Sc2AsSe, (11-20)-oriented film, parent-cubic {110} orientation, with a thickness of about 10 Å by HSE06 => DOS within ~0.2 eV of EF 0.367 states/eV per atom
Ti5In4 in I4/mmm, (110) surface, 7.1 Å film by HSE06 => DOS within ~0.2 eV of EF 0.689 states/eV per atom
La2CuSi2 in C2/m, (010) surface, 6.3 Å film by HSE06 => DOS within ~0.2 eV of EF 0.482 states/eV per atom
ScCuIn in P-62m, No. 189, (10-10) surface plane, 6.3 Å thick by HSE06 => DOS within ~0.2 eV of EF 0.644 states/eV per atom
Nb4Mo in I4/m, No. 87, (110) surface plane, 10.3 Å thick by HSE06 => DOS within ~0.2 eV of EF 0.782 states/eV per atom
Te in Pm-3m, (001) surface, 16.2 Å film by r2SCAN+SOC => DOS within ~0.2 eV of EF 0.614 states/eV per atom
Mg3TiNi4 in P4/mmm, No. 123, (110) surface plane, 4.2 Å thick by PBEsol => DOS within ~0.2 eV of EF 0.863 states/eV per atom
TiNi2Cu in Pmmn, No. 59, (100) surface plane, 8.3 Å thick by r2SCAN => DOS within ~0.2 eV of EF 0.625 states/eV per atom
HfAgZn, (10-10)-oriented film, roughly 13 angstroms thick, using the ordered phase's crystallographic axes, outermost silver atoms replaced by gold by HSE06 => DOS within ~0.2 eV of EF 0.501 states/eV per atom
uranium nitride chloride (UNCl) in P4/nmm, No. 129 by PBEsol+SOC (remark: doubtful) => DOS within ~0.2 eV of EF 1.531 states/eV per atom
BaMg2Au in R3m, No. 160 by r2SCAN => DOS within ~0.2 eV of EF 0.609 states/eV per atom, average Fermi velocity 5.093 10⁵ m/s
Hf2CoSn in P21/m, No. 11, (100) surface plane, 5.4 Å thick by optB88-vdW => DOS within ~0.2 eV of EF 0.836 states/eV per atom
MgLaRu in P-62m, No. 189 by r2SCAN => DOS within ~0.2 eV of EF 0.624 states/eV per atom
ZrAg2 in I4/mmm, No. 139, (100) surface plane, 8.8 Å thick by TM => DOS within ~0.2 eV of EF 0.719 states/eV per atom
Pd6NiAl2, (001)-oriented film, ~12 Å thick ({110} of the parent tetragonal lattice) by PBEsol => DOS within ~0.2 eV of EF 0.656 states/eV per atom
GdAl, (110) film, about 8 Å thick, with Mg for the outermost Al by r2SCAN => DOS within ~0.2 eV of EF 0.639 states/eV per atom, spin polarisation near the Fermi level 0.86 %, maximum local spin moment 7.097 μ_B
Heusler TiPd2Al in Fm-3m by r2SCAN => DOS within ~0.2 eV of EF 0.796 states/eV per atom, average Fermi velocity 3.252 10⁵ m/s
AuAsTe, (010) film, about 8 Å thick (on the ordered crystal's own axes), with Bi for the outermost As by rVV10 => DOS within ~0.2 eV of EF 0.409 states/eV per atom
ZrMo2B4 in Immm, No. 71, (100) surface plane, 7.8 Å thick by HSE06 => DOS within ~0.2 eV of EF 0.344 states/eV per atom
Hf3Te2 in I4/mmm, No. 139 by HSE06+D3(BJ) => DOS within ~0.2 eV of EF 0.325 states/eV per atom
Ta8Cr in I4/mmm, No. 139, (110) surface plane, 20.6 Å thick by vdW-DF3-opt2 => DOS within ~0.2 eV of EF 1.288 states/eV per atom
Co2NiCu3 in P3m1, No. 156, (11-20) surface plane, 6.2 Å thick by vdW-DF-cx => DOS within ~0.2 eV of EF 0.980 states/eV per atom, spin polarisation near the Fermi level -67.35 %, maximum local spin moment 1.863 μ_B
TaPt in Pmma, (100) surface, 16.1 Å film by v2-sregTM => DOS within ~0.2 eV of EF 0.671 states/eV per atom
Ba2Mg2ScBi4 in C2/m, No. 12, (001) surface plane, 7.2 Å thick by PBEsol (remark: doubtful) => DOS within ~0.2 eV of EF 0.517 states/eV per atom
ZrTa2 in P63/mmc, No. 194, (10-10) surface plane, 14.4 Å thick by LDA => DOS within ~0.2 eV of EF 1.385 states/eV per atom
CaZnPtGe2 in I-4m2, (100) surface, 6.2 Å film by r2SCAN+SOC (remark: doubtful) => DOS within ~0.2 eV of EF 0.391 states/eV per atom
CoNi4Cu5 in C2/m, No. 12, (100) surface plane, 6.2 Å thick by r2SCAN => DOS within ~0.2 eV of EF 0.744 states/eV per atom, spin polarisation near the Fermi level -61.00 %, maximum local spin moment 2.094 μ_B
TiCu2 in P6/mmm, No. 191, (10-10) surface plane, 10.9 Å thick by r2SCAN => DOS within ~0.2 eV of EF 0.756 states/eV per atom
Ti2CoPd in P4/mmm, No. 123 by PBEsol => DOS within ~0.2 eV of EF 1.194 states/eV per atom, average Fermi velocity 2.185 10⁵ m/s, spin polarisation near the Fermi level 6.40 %, GH 47.08 GPa, VRH Young's modulus 129.8 GPa, elastic stiffness coefficient c11 240.3 GPa
La2Cu2Ga in Immm, No. 71, (100) surface plane, 8.6 Å thick by PBEsol => DOS within ~0.2 eV of EF 0.965 states/eV per atom
Ca2LaRh in Cmcm, No. 63, (110) surface plane, 3.7 Å thick by r2SCAN+SOC => DOS within ~0.2 eV of EF 0.814 states/eV per atom
HfTaGe in I4/mmm, No. 139, (001) surface plane, 14.6 Å thick by r2SCAN+D3(BJ)-ATM => DOS within ~0.2 eV of EF 0.475 states/eV per atom